1. monoclinic Cd3PBr2Cl (space group Pm): DFT-HSE06 computed band gap 2.16 eV
2. monoclinic Hf2La2O7 (space group C2/m): RS-DDH computed band gap 6.51 eV; vs experiment: Hf2La2O7 (amorphous): optical gap = 5.43 eV (film, indirect, annealed at 850 C, transmittance Tauc plot)
3. rhombohedral NbLaBa2O6 (space group R-3): vdW-DF computed band gap 3.07 eV
4. rhombohedral In4Ca2SO7 (space group R3m): DSH computed band gap 3.63 eV